Calculated properties

crystal, case, theory, remark, quadrupole coupling C_Q of ¹¹⁵In [MHz], field-gradient asymmetry η
amorphous In2O3 (a-In2O3), "In atom (bonded to 7 O at 2.10 to 2.38 Å), defect-free, quenched sample 6", r²SCAN, "such values missed their lab check, which had only other elements; a learned potential made the glass", 158, 0.47